ScAs<sub>3</sub>O<sub>9</sub> [Cc, no. 9], free holes
functional: HSE06+SOC
remark: The holes are so heavy that they may hop rather than move in bands, which the calculation assumes
Seebeck coefficient α for a doping density of 1e+18/cm³ at 900 K: 794 μV/K
Seebeck coefficient α for a doping density of 1e+19/cm³ at 900 K: 596 μV/K
Seebeck coefficient α for a doping density of 1e+20/cm³ at 900 K: 397 μV/K
Seebeck coefficient α for a doping density of 1e+21/cm³ at 900 K: 197 μV/K

ditantalum pentoxide [Pbam, no. 55]
functional: DFT-r2SCAN
closest Ta–O contact distance: 1.81 Å

InScTeO<sub>6</sub> [P-31c, no. 163]
functional: DFT-r2SCAN
remark: without LO-TO splitting
highest-frequency Γ mode without LO–TO splitting: 730 cm-1

TiTa2O6 [P42/mnm], at 300 K
functional: r²SCAN+U
50% quantile of the κ<sub>L</sub>-weighted phonon frequency distribution: 77 cm-1
90% quantile of the κ<sub>L</sub>-weighted phonon frequency distribution: 232 cm-1